First-principles data

PBEsol predicts that the (101) surface of In (I4/mmm) (16.2 Å film) has a vacuum work function of 3.92 eV. When In (tetragonal, I4/mmm) is measured, the work function is 4.12 eV.
r2SCAN+D3(BJ)-ATM predicts that an isolated sheet of monoclinic MoReS4 (Pm) (3L) has a vacuum work function of 4.55 eV.
PBEsol gives a (11-20) thin film of VSe (approx. thickness 7 Å, P instead of the outermost Se) a vacuum work function of 4.91 eV.
PBEsol predicts that the (11-20) surface of MnBi (P63/mmc) (8.4 Å film) has a vacuum work function of 4.20 eV.
PBEsol gives the (100) surface of Ti3TaNi2Al6 (P2/m) (13.5 Å film) a vacuum work function of 4.80 eV.
LDA predicts that the (10-10) surface of MgAg (R-3m) (5.2 Å film) has a vacuum work function of 4.01 eV.
PBE gives the monoclinic Co2Cu(001) surface (P2/m) (d_slab = 18.2 Å) a vacuum work function of 4.85 eV.
optB88-vdW predicts that the (100) surface of BaSi (Cmcm) (5.0 Å film) has a vacuum work function of 0.39 eV.